1. HfCp(NMe2)3 adsorbed on bare β-Mo2N(001), coverage 0.69 per nm², intact: vdW-DF2 (remark: partly dissociated, with a bond stretched by over 18%; the surface is metastable, as it has a lower form) d_min(Hf_ads-N_surf) 2.39 Å
2. Hf(HCl)(NH₂)Cl adsorbate on the Hf/N-terminated HfN(100) facet: rev-vdW-DF2 (remark: some starts fell apart, so it may be short-lived) d_min(Hf–N), adsorbate Hf to surface N 2.09 Å, shortest Hf-Hf bond length at the adsorbate/surface interface 3.11 Å, d_min(Cl–Hf), adsorbate Cl to surface Hf 2.69 Å, d_min(N–Hf), adsorbate N to surface Hf 2.29 Å, longest Hf-Cl bond length in the adsorbate 2.87 Å, Cl–H bond distance in the adsorbate 1.31 Å